Calculated properties

crystal	symmetry	system	functional	remark	result
InSiTe3	-	neutral Te vacancy in a sheet, 30-atom supercell	r²SCAN	doubtful	valence band maximum below the vacuum level 5.37 eV
VCrB2	No. 38	Mo at the vanadium position, 1 out of 7	PBEsol	-	substitutional energy 0.96 eV
MgSc2Zn	No. 99	neutral Zn vacancy, 32-atom supercell	mBEEF	-	density of states within about 0.4 eV of the Fermi energy 0.976 states/eV per atom
HfNbN2	P-6m2	neutral C interstitial, 48-atom cell	r²SCAN	-	displacement d_max of the most displaced host atom 0.712 Å